DFT (r2SCAN) predicts that CaRu2Zn2B (No. 123) has an absolute value of the nuclear quadrupole coupling constant of ruthenium of 149 MHz, a maximum ruthenium nuclear quadrupole resonance (NQR) frequency of 42.4 MHz, a Vzz at the Zn nucleus of -0.08 ×10²¹ V/m², an asymmetry parameter of the electric field gradient at Zn of 0.00, an absolute value of the nuclear quadrupole coupling constant of zinc of 0.242 MHz and a maximum zinc nuclear quadrupole resonance (NQR) frequency of 0.073 MHz.
DFT (r2SCAN) predicts that TaZn2Ga (No. 123) has a ratio of absorption cross-section to particle volume for a small sphere suspended in water at wavelengths of 400 to 700 nm of 11 μm²/μm³ and a ratio of absorption cross-section to particle volume for a small sphere suspended in water at wavelengths of 700 to 1350 nm of 8.2 μm²/μm³.
r2SCAN+rVV10 predicts that CsSrYBr6 (No. 163) has a basal-plane hole effective mass of 13 mₑ and a hole eff. mass (c direction) of 5.7 mₑ.
DFT (r2SCAN) predicts that Sr3Ge2O7 (No. 139) has a Bader volume averaged over Sr sites of 15.4 Å³, a Bader volume averaged over Ge sites of 6.0 Å³ and a Bader volume averaged over O sites of 12.5 Å³.